Ba4As2Br (R-3m) by r2SCAN+rVV10 => bulk modulus B0 19 GPa
rhombohedral MnCo4Al5 (R-3m) by DFT-r2SCAN => maximum atomic magnetic moment μ_max 3.12 μ_B, magnetization 0.10 T, unsigned degree of spin polarisation at EF 38 %, energy of the lowest non-ferromagnetic order relative to the ferromagnetic state 5 meV per magnetic atom
monoclinic RuIrSiP (P21/c) by DFT-r2SCAN => ρ_calc 10.60 g/cm^3, formation energy ΔEcp relative to the most competing phases 81 meV/atom, cohesive energy per atom 5.98 eV/atom, density of states at the Fermi energy 0.51 per eV per atom
Ba2CuScO3Te (P4/nmm) by HSE06+D3 => calculated bandgap 2.09 eV
stannite Cu2HgGeS4 (I-42m) by a search for surface states (r2SCAN) (remark: a narrow gap among heavy atoms, without spin-orbit coupling) => calculated energy depth to which empty surface states extend into the bandgap 0.00 eV, calculated extension of filled surface states into the gap from the valence band edge 0.00 eV, calculated part of the energy gap Eg taken up by surface states 0.00 eV
orthorhombic AgNO3 (0 1 0) surface (Pbca) by r2SCAN+rVV10 => surface energy per unit area 0.46 J/m²
monoclinic K2Ra2BaO4 (Cm) by DFT-HSE06 => calculated bandgap 2.27 eV
tetragonal NiPt2Hg2 (I4/mmm) by DFT-r2SCAN => ρ_calc 16.63 g/cm^3, formation energy ΔEcp relative to the most competing phases 152 meV/atom, cohesive energy per atom 3.38 eV/atom, density of states at the Fermi energy 0.65 per eV per atom
orthorhombic Cd8BeTe9 (C222) by r2SCAN+rVV10 => formation energy per atom -0.41 eV/atom
cubic Tl2HfO3 (F-43m) by DFT-r2SCAN => ρ_calc 7.77 g/cm^3, formation energy ΔEcp relative to the most competing phases 151 meV/atom, cohesive energy per atom 5.26 eV/atom
rhombohedral CsBe2ScAl6V2O18 (R-3m), compare: mixture by DFT-PBEsol => Eg (PBEsol) 2.77 eV
cubic Li5ScF8 (P4332) by DFT-r2SCAN => magnetic moment per atom 0.00 μB/atom